Calculations on Ba2TiMnO6 (Fm-3m) (on the lattice of Ba2ZrMnO6) with r²SCAN+rVV10 yield a magnetic moment of 0.30 μB per atom. With PBEsol+SOC, we obtain for FeMnPt2 (I-4m2) a magnetic moment of 0.13 μB per atom. Calculations on MgMn3SeSTe2 (Pm) with DFT (PBEsol) (remark: not the ground state) yield a magnetic moment of 1.86 μB per atom. Calculations on CoO6Sr3 (C2/m) (same cell size and shape as Ba3CoO6) with r²SCAN+rVV10 yield a magnetic moment of 0.30 μB per atom.